With LDA, we obtain for a 2D form of HfS₂Br₂ an ionization energy of 6.26 eV. With HISS, we obtain for strontium hexafluorotitanate (SrTiF₆) (Fm-3m) (remark: doubtful) a hole effective mass (harmonic mean over directions) of 6.178 m_0.